Calculated properties

a-In–Ga–Zn–O with cation ratio In:Ga:Zn = 1:2:1, Ga atom (bonded to 5 O; 3.63 Å from the defect) at an O vacancy (charge 0; the missing O was bonded to 1 In and 2 Zn; nearest metals Zn at 1.6 Å, In at 1.6 Å, Zn at 1.9 Å, Ga at 3.4 Å and Ga at 3.6 Å) / HSE06 on r2SCAN geometries (remark: such values missed their lab check; a learned potential made the glass) / nuclear quadrupole coupling constant C_Q of ⁷¹Ga 14.9 MHz
a-In–Ga–Zn–O with cation ratio In:Ga:Zn = 1:4:1, Ga atom (bonded to 5 O; to 6 O without the defect; 2.30 Å from the defect) at an O vacancy (charge 0; the missing O was bonded to 1 In, 2 Ga and 1 Zn; nearest metals Ga at 1.5 Å, Zn at 1.7 Å, Ga at 2.3 Å, In at 2.3 Å and Ga at 3.5 Å) / r²SCAN (remark: such values missed their lab check; a learned potential made the glass) / nuclear quadrupole coupling constant C_Q of ⁷¹Ga 18.7 MHz / η (EFG) 0.31
amorphous gallium-zinc oxide (1:1 Ga:Zn), Ga atom (bonded to 4 O; 2.22 Å from the defect) at an O vacancy (charge +2; the missing O was bonded to 3 Ga; nearest metals Ga at 1.8 Å, Ga at 2.2 Å, Ga at 2.5 Å, Zn at 2.9 Å and Zn at 3.8 Å) / LAK on r2SCAN geometries (remark: such values missed their lab check; a learned potential made the glass; includes a lasting rearrangement of the glass) / nuclear quadrupole coupling constant C_Q of ⁷¹Ga 30.8 MHz
amorphous indium-gallium oxide (1:5 In:Ga), Ga atom (bonded to 5 O; 3.82 Å from the defect) at an O vacancy (charge 0; the missing O was bonded to 3 Ga; nearest metals Ga at 1.5 Å, Ga at 1.7 Å, Ga at 1.9 Å, Ga at 3.6 Å and Ga at 3.6 Å) / LAK on r2SCAN geometries (remark: such values missed their lab check; a learned potential made the glass) / nuclear quadrupole coupling constant C_Q of ⁷¹Ga -19.1 MHz
amorphous gallium-zinc oxide (5:1 Ga:Zn), Ga atom (bonded to 4 O; 2.79 Å from the defect) at interstitial H (charge -1; as H on metal; nearest metals Ga at 1.6 Å, Ga at 2.3 Å, Ga at 2.8 Å, Ga at 2.9 Å and Zn at 3.0 Å) / LAK on r2SCAN geometries (remark: such values missed their lab check; a learned potential made the glass; usually not the lowest form at this charge) / nuclear quadrupole coupling constant C_Q of ⁷¹Ga 12.4 MHz
a-In–Ga–Zn–O with cation ratio In:Ga:Zn = 2:3:1, Ga atom (bonded to 4 O; to 5 O without the defect; 3.00 Å from the defect) at interstitial H (charge -1; as H on metal; nearest metals Ga at 1.7 Å, In at 1.9 Å, Ga at 2.8 Å, Ga at 3.0 Å and Ga at 3.0 Å) / LAK on r2SCAN geometries (remark: such values missed their lab check; a learned potential made the glass; usually not the lowest form at this charge) / nuclear quadrupole coupling constant C_Q of ⁷¹Ga 31.4 MHz
amorphous indium-gallium oxide (1:1 In:Ga), Ga atom (bonded to 4 O; to 5 O without the defect; 2.42 Å from the defect) at an O vacancy holding one H (charge +1; as H on metal; the missing O was bonded to 3 In and 1 Ga; nearest metals In at 2.0 Å, In at 2.1 Å, Ga at 2.4 Å, In at 2.6 Å and In at 3.8 Å) / HSE06 on r2SCAN geometries (remark: such values missed their lab check; a learned potential made the glass) / nuclear quadrupole coupling constant C_Q of ⁷¹Ga 27.9 MHz
amorphous In-Ga oxide (In:Ga = 2:1), Ga atom (neighbours O at 1.83, 1.86, 1.86, 2.02 and 2.34 Å; nearest metal In at 3.11 Å; 3.08 Å from the defect) at interstitial H (charge +1; as a hydroxyl; nearest metals Ga at 2.4 Å, In at 2.6 Å, Ga at 2.8 Å, Ga at 2.9 Å and In at 3.0 Å) / LAK on r2SCAN geometries (remark: such values missed their lab check; a learned potential made the glass) / nuclear quadrupole coupling constant C_Q of ⁷¹Ga 26.8 MHz / η (EFG) 0.02
non-crystalline Ga<sub>2</sub>O<sub>3</sub>, Ga atom (bonded to 4 O; 3.60 Å from the defect) at interstitial H (charge -1; as H on metal; nearest metals Ga at 1.6 Å, Ga at 2.5 Å, Ga at 3.0 Å, Ga at 3.2 Å and Ga at 3.3 Å) / HSE06 on r2SCAN geometries (remark: such values missed their lab check; a learned potential made the glass; usually not the lowest form at this charge; includes a lasting rearrangement of the glass) / nuclear quadrupole coupling constant C_Q of ⁷¹Ga 9.2 MHz
a-In–Ga–Zn–O with cation ratio In:Ga:Zn = 4:1:1, Ga atom (bonded to 5 O; 3.75 Å from the defect) at an O vacancy (charge +2; the missing O was bonded to 4 In; nearest metals In at 2.0 Å, In at 2.6 Å, In at 2.6 Å, In at 2.7 Å and In at 3.6 Å) / r²SCAN (remark: such values missed their lab check; a learned potential made the glass; includes a lasting rearrangement of the glass) / nuclear quadrupole coupling constant C_Q of ⁷¹Ga 9.2 MHz / η (EFG) 0.70
amorphous indium-gallium oxide (3:1 In:Ga), Ga atom (bonded to 5 O; to 6 O without the defect; 3.49 Å from the defect) at interstitial H (charge -1; as a hydroxyl; nearest metals In at 2.4 Å, In at 2.6 Å, In at 2.8 Å, In at 2.8 Å and In at 3.5 Å) / LAK on r2SCAN geometries (remark: such values missed their lab check; a learned potential made the glass; it may ionize in a larger cell; metals trap two of the electrons, and in HSE06 such forms are almost never as stable as charge +1; includes a lasting rearrangement of the glass) / nuclear quadrupole coupling constant C_Q of ⁷¹Ga -21.5 MHz
a-In–Ga–Zn–O with cation ratio In:Ga:Zn = 1:3:2, Ga atom (bonded to 4 O; 3.17 Å from the defect) at an O vacancy holding one H (charge -1; as H on metal; the missing O was bonded to 2 Ga and 1 Zn; nearest metals Ga at 1.5 Å, Ga at 1.7 Å, Zn at 2.3 Å, Ga at 3.2 Å and Ga at 3.3 Å) / r²SCAN (remark: such values missed their lab check; a learned potential made the glass; metals trap two of the electrons, and in HSE06 such forms are almost never as stable as charge +1) / nuclear quadrupole coupling constant C_Q of ⁷¹Ga 18.0 MHz / η (EFG) 0.77
amorphous indium-gallium oxide (1:2 In:Ga), Ga atom (bonded to 4 O; to 5 O without the defect; 2.37 Å from the defect) at an O vacancy holding one H (charge +1; as H on metal; the missing O was bonded to 1 In and 3 Ga; nearest metals Ga at 1.9 Å, Ga at 1.9 Å, Ga at 2.4 Å, In at 2.7 Å and Ga at 3.2 Å) / LAK on r2SCAN geometries (remark: such values missed their lab check; a learned potential made the glass) / nuclear quadrupole coupling constant C_Q of ⁷¹Ga 28.5 MHz
amorphous gallium-zinc oxide (2:1 Ga:Zn), Ga atom (bonded to 4 O at 1.78 to 1.88 Å), quenched structure 4, no defects / r2SCAN with semicore states (remark: such values missed their lab check; a learned potential made the glass) / nuclear quadrupole coupling constant C_Q of ⁷¹Ga 31.5 MHz
amorphous In-Ga-Zn oxide (In:Ga:Zn = 3:2:1), Ga atom (bonded to 4 O at 1.80 to 1.89 Å), defect-free, quenched sample 6 / r2SCAN with semicore states (remark: such values missed their lab check; a learned potential made the glass) / nuclear quadrupole coupling constant C_Q of ⁷¹Ga 22.5 MHz
a-In–Ga–Zn–O with cation ratio In:Ga:Zn = 1:1:2, Ga atom (bonded to 4 O; 3.07 Å from the defect) at an O vacancy with one H 2.1 Å away (charge -1; as H on metal; the missing O was bonded to 2 Ga and 1 Zn; the metals nearest to the vacant site are Ga at 1.4 Å, Ga at 1.4 Å, Zn at 2.1 Å, In at 3.1 Å and Zn at 3.1 Å) / HSE06 on r2SCAN geometries (remark: such values missed their lab check; a learned potential made the glass; metals trap two of the electrons, and in HSE06 such forms are almost never as stable as charge +1; the sign means little, as η is near 1) / nuclear quadrupole coupling constant C_Q of ⁷¹Ga 13.3 MHz
amorphous In-Ga-Zn oxide (In:Ga:Zn = 1:3:6), Ga atom (bonded to 4 O; 2.44 Å from the defect) at interstitial H (charge -1; as H on metal; nearest metals Zn at 1.7 Å, Ga at 1.9 Å, Zn at 2.1 Å, Ga at 2.4 Å and Zn at 2.9 Å) / HSE06 on r2SCAN geometries (remark: such values missed their lab check; a learned potential made the glass; usually not the lowest form at this charge) / nuclear quadrupole coupling constant C_Q of ⁷¹Ga 15.2 MHz
amorphous In-Ga-Zn oxide (In:Ga:Zn = 5:1:3), Ga atom (bonded to 4 O; 3.57 Å from the defect) at an O vacancy with one H 2.5 Å away (charge -1; as H on metal; the missing O was bonded to 2 In, 1 Ga and 1 Zn; the metals nearest to the vacant site are In at 1.8 Å, In at 1.9 Å, In at 2.7 Å, In at 3.3 Å and Ga at 3.6 Å) / r²SCAN (remark: such values missed their lab check; a learned potential made the glass; it may ionize in a larger cell; metals trap two of the electrons, and in HSE06 such forms are almost never as stable as charge +1) / nuclear quadrupole coupling constant C_Q of ⁷¹Ga 13.8 MHz / η (EFG) 0.62
a-In–Ga–Zn–O with cation ratio In:Ga:Zn = 3:1:1, Ga atom (bonded to 4 O; 3.63 Å from the defect) at an O vacancy (charge +2; the missing O was bonded to 1 In, 1 Ga and 1 Zn; nearest metals In at 2.1 Å, Ga at 2.1 Å, Zn at 2.4 Å, In at 3.2 Å and Ga at 3.3 Å) / r²SCAN (remark: such values missed their lab check; a learned potential made the glass) / nuclear quadrupole coupling constant C_Q of ⁷¹Ga 16.7 MHz / η (EFG) 0.45